CrPO4F [C2/c], Cl substituting for O (site 1 of 2), 1 in 16 by r²SCAN → net spin magnetisation per cell 9 μ_B, maximum local spin moment 2.107 μ_B
F6 Mo1 Ni1 [R-3], neutral molybdenum-on-nickel antisite (Mo_Ni), 32-atom supercell by r²SCAN → net spin magnetisation per cell 0.000 μ_B
Fe4 Mn1 W1 [F-43m], neutral tungsten vacancy defect (Vac_W), 24-atom supercell by r²SCAN (remark: doubtful: two programs disagree under PBEsol) → net spin magnetisation per cell 49.64 μ_B
Cs4Cu2SbBi [Amm2], Zn substituting for Cu, 12.5% Zn by r2SCAN+D4 → net spin magnetisation per cell 1 μ_B, maximum local spin moment 0.090 μ_B
O2 Si1 [I-42d], substitutional lithium on the silicon site (Li_Si), x_Li = 6.25% by optPBE-vdW → net spin magnetisation per cell 2.999 μ_B, maximum local spin moment 0.512 μ_B
S10 Sn3 Zr2 [P-3m1], substitutional bismuth on the tin site (Bi_Sn) (site 2 of 2), 1-in-9 replacement by LDA (remark: doubtful) → net spin magnetisation per cell 0.000 μ_B, maximum local spin moment 0.000 μ_B
K1 Rh1 Se2 [R3m], substitutional manganese on the rhodium site (Mn_Rh), x_Mn = 25% by GGA-PBEsol (remark: doubtful: the moment doesn't fit the electron count, so bands are partly filled on this k-mesh) → net spin magnetisation per cell 3.625 μ_B, maximum local spin moment 3.576 μ_B
B3 Ga4 P7 [Cm], neutral phosphorus vacancy defect (Vac_P) (site 5 of 7), 42-atom supercell by r2SCAN+D3(BJ) → net spin magnetisation per cell 1 μ_B, maximum local spin moment 0.331 μ_B
NaLiMnS2 [P1], neutral Li vacancy, 30-atom cell by PBEsol+U (remark: doubtful) → net spin magnetisation per cell 0.484 μ_B, maximum local spin moment 4.462 μ_B
Co1 Rh1 Si2 Sr2 [P-4m2], neutral cobalt-on-silicon antisite (Co_Si), 24-atom supercell by vdW-DF (remark: doubtful) → net spin magnetisation per cell 2.642 μ_B
Bi1 Cl6 Mg1 Rb1 [P312], neutral chlorine vacancy defect (Vac_Cl), 27-atom supercell by LDA → net spin magnetisation per cell 1 μ_B, maximum local spin moment 0.710 μ_B
Ca2 H6 Li1 Tc1 [Fm-3m], neutral hydrogen vacancy defect (Vac_H), 40-atom supercell by GGA-PBEsol → net spin magnetisation per cell 1 μ_B, maximum local spin moment 0.096 μ_B